Simulation summary

When a Ti_i center in 4H-SiC (4H polytype, charge +2, spin 1, about C3v symmetry, nucleus: C with 4 Si at 1.87 to 2.05 Å and 1 Ti at 2.09 Å, 2.09 Å from the atom with the most spin, mean of 3 alike) is calculated with HSE06, the isotropic HFCC for ¹³C is -1.99 MHz, the b(¹³C) (where A∥ = a + 2b) is -1.41 MHz, the N↑ − N↓ in the atom's Voronoi cell is 0.094 electrons, the s-projected spin magnetization within the atom's PAW sphere is 0.001 electrons and the integrated p spin density inside the atomic PAW sphere is 0.038 electrons.